Simulation summary

When CaBePH (P6₃mc) is calculated with r2SCAN, the formation energy is -0.79 eV/atom.